Calculated properties

* Al2InN3 (space group Cc), +0.75% biaxial strain in the (010) plane: PBE0@PBE theoretical smallest direct gap 3.834 eV